First-principles data

With r²SCAN+rVV10, we obtain for the reaction Zr(NMe2)4 → C8H23N4Zr* + H* (by C-H scission; Zr(NMe2)4 = tetrakis(dimethylamido)zirconium) at a full inhibitor layer of bis(dimethylamino)dimethylsilane (bound by SiMe2(NMe2)2 → SiC4H12N* + C2H6N*; 1.3 per nm²) on bare W(110) (1.48 nm² cell) a Bader charge of the reacting W atom at the transition state of 0.26 e, a Bader charge of the reacting C atom at the transition state of 0.27 e and a Bader charge of the reacting H atom at the transition state of -0.19 e.